Task: estimate the r2SCAN result for Sn on In's site with added H near the interface of amorphous HfO2 on amorphous In2O3 (6.6 Å into the amorphous In2O3 from interface 1) (remark: one site in one model; shallow levels aren't counted).
Answer: stable charge across the gap of amorphous In2O3 2 e